Computed values

Calculations on SrCdLi2H6 (P4/mmm, No. 123) with PBE yield a volume of 10.0 Å³ per atom.
Experiment gives InAgSe2 (chalcopyrite, I-42d) a density of 5.81 g/cm³ (X-ray). With PBEsol, we obtain for InAgSe2 (P3m1, No. 156) a lattice constant a of 4.288 Å, a lattice constant c of 6.927 Å, a density of 5.730 g/cm³ and a mean distance to the nearest neighbour of 2.578 Å.
Calculations on RbSn2AsBr2 (P-6m2) with PBEsol yield a formation energy of -0.77 eV per atom.
With PET-OMAD-S (machine-learned potential), we obtain for Cu2MgN2 (P-3m1, No. 164) a formation energy of 0.14 eV per atom.
With MACE-MPA-0 (machine-learned potential), we obtain for CuRu4Ta2Ti3 (P4mm, No. 99) ((001) biaxial strain, ε = +0.8%) a volume of 15.1 Å³ per atom.
With r2SCAN, we obtain for a sheet of Sb2SeTe2 (+1.2% biaxial strain in its plane) (remark: without LO-TO splitting) a highest zone-center phonon of 181 cm⁻¹.
With PET-OMat-S (machine-learned potential), we obtain for Ta3Ge2Si4 (C2, No. 5) (remark: without LO-TO splitting) a highest zone-center phonon of 381 cm⁻¹.
With PW91, we obtain for SnSi2CGe2 (P3m1) (remark: doubtful: it includes the strain energy of another functional's geometry) a formation energy of 0.48 eV per atom.